Calculated properties

According to harmonic transition-state theory on r2SCAN+rVV10//rev-vdW-DF2, the reaction SiH2Cl2* → SiH2Cl* + Cl* on Si-terminated TaSi2(10-12) precovered with 7.9 CH3O per nm² (1.53 nm² cell) (remark: the same calculation in rev-vdW-DF2 missed its lab check on clean surfaces' barriers; the surface itself rearranges; the layer rearranges into a lower form than its reference; an adsorbed state may be short-lived; it may split as it lands; the layer has a lower arrangement that the search missed; the saddle has no imaginary mode on a rigid slab; counts from the reactant's rearranged layer; the top may be too high, as its layer is in a higher form than the reactant's; the search may have missed a lower arrangement of the layer; may include a further rebuilding of the surface; a lower path, on which other bonds change too, may exist; the barrier may be too low, as DFT didn't follow the whole path) has a log10 kf(200 °C) in s⁻¹ of 1.1, a log10 kf(300 °C) in s⁻¹ of 2.7 and a log10 kf(400 °C) in s⁻¹ of 3.8.